Simulation summary

We ran r2SCAN+rVV10 (on a learned potential's structures, which DFT didn't relax again where its forces were small, with any size correction from that potential's own relaxations) on K2Li4O3 in I4/mmm (ion: Li, by: vacancy, directions: 1) and found that its lithium vacancy migration energy is 0.30 eV.